First-principles data

BaAu4Ga2Al (R-3m) by r2SCAN → partial DOS of Ba 5d states at E_F per eV and Ba atom 0.45, partial DOS of Au 5d states at E_F per eV and Au atom 0.072, partial DOS of Ga 4s states at E_F per eV and Ga atom 0.087, partial DOS of Ga 4p states at E_F per eV and Ga atom 0.30, partial DOS of Al 3p states at E_F per eV and Al atom 0.26
YRh3Ga2 (P6/mmm) by r2SCAN → partial DOS of Y 4d states at E_F per eV and Y atom 0.46, partial DOS of Rh 4d states at E_F per eV and Rh atom 0.51, partial DOS of Ga 4s states at E_F per eV and Ga atom 0.035, partial DOS of Ga 4p states at E_F per eV and Ga atom 0.33
C16H15BrN2O2 (P21) by r2SCAN+rVV10 → convex hull distance ΔE_hull 285 meV atom⁻¹, cohesion energy 4.94 eV/atom, crystal density 1.70 g cm⁻³
LaIrIn (C2/m) by r2SCAN → mean imaginary part of the interband dielectric function from 800 to 2500 nm 34
Ca5RhPd2 (Pbam) by r2SCAN → V/N 25.7 Å³/atom
C9H11NO3S (P21/m) by r2SCAN+rVV10 → hole effective mass along the b axis 12 mₑ, effective mass of holes at 8° to the ab-plane normal 20 mₑ
Cu4ZrSe4 (I-42m) by HSE06 → calculated bandgap 2.52 eV
KCaBiCl6 (P-31c) by r2SCAN+rVV10 → principal component of the electric field gradient at the potassium site 0.17 ×10²¹ V/m², (V_xx − V_yy)/V_zz at the K site 0.00, magnitude of e²qQ/h at the K site 0.248 MHz, highest nuclear quadrupole resonance frequency of potassium 0.124 MHz, principal component of the electric field gradient at the calcium site 0.45 ×10²¹ V/m², (V_xx − V_yy)/V_zz at the Ca site 0.00
Ti3ZnAl (Cmcm) by r2SCAN → total magnetic moment per atom 0.00 Bohr magnetons per atom
Ba2Ag(BO3)2 (C2/m) by r2SCAN → 4d orbital population per Ag atom (occupied states) 9.5, occupied Ag 4d band centre relative to the VBM -3.66 eV, 5p orbital population per Ba atom (occupied states) 5.9, occupied Ba 5p band centre relative to the VBM -11.16 eV, 2p orbital population per B atom (occupied states) 1.1, occupied B 2p band centre relative to the VBM -4.71 eV
LiGeSbF6 (P3) by r2SCAN+rVV10 → m_e* in the ab plane 1.6 mₑ, electron m* (∥ c) 1.3 mₑ
Ba2MnO3F (P4/nmm) by HSE06 → calculated bandgap 0.61 eV
Y3MgCu2 (P4/mmm) by r2SCAN → V/N 23.2 Å³/atom
Pd4CuIn (C2/m) by r2SCAN → principal component of the electric field gradient at the copper site 2.43 ×10²¹ V/m², (V_xx − V_yy)/V_zz at the Cu site 0.83, magnitude of e²qQ/h at the Cu site 12.9 MHz, highest nuclear quadrupole resonance frequency of copper 7.18 MHz, principal component of the electric field gradient at the indium site 3.44 ×10²¹ V/m², (V_xx − V_yy)/V_zz at the In site 0.62
MnNbVSe4 (Cm) by r2SCAN → magnitude of e²qQ/h at the Nb site 44.4 MHz, highest nuclear quadrupole resonance frequency of niobium 6.84 MHz, principal component of the electric field gradient at the vanadium site 2.29 ×10²¹ V/m², (V_xx − V_yy)/V_zz at the V site 0.72, magnitude of e²qQ/h at the V site 2.88 MHz, highest nuclear quadrupole resonance frequency of vanadium 0.583 MHz
EuAg4In8 (I4/mmm) by r2SCAN → principal component of the electric field gradient at the silver site -1.66 ×10²¹ V/m², (V_xx − V_yy)/V_zz at the Ag site 0.43